DFT results

Compound & Symmetry & System & Method & Remark & Result \\
\hline
Ta2N & P-31m, No. 162 & interstitial C atom, another low-lying site, C displaces N and occupies its site, adjacent to 6 Ta (host N off the lattice sites), 0.04 Å from the nearest ideal N site & PBEsol on rescaled r2SCAN geometries & not checked against measurements; the lowest interstitial has a host atom off its site, which may take a high barrier to reach & relative energy above the r2SCAN lowest-energy site, where C has 6 Ta nearest neighbors and host N atoms are relaxed off their lattice sites, no ZPE 0.07 eV \\
Pt & Fm-3m, No. 225 & interstitial S atom, a further low-energy defect structure, 6 Pt adjacent to the S atom, which lies 1.97 Å from the closest ideal Pt site & r2SCAN & not checked against measurements; run without spin, though r2SCAN would give the crystal moments; the small cell strains the interstitial, raising its energy & E − E_ref (no ZPE, ref. = most stable site in r2SCAN, with S adjacent to 4 Pt) 0.13 eV \\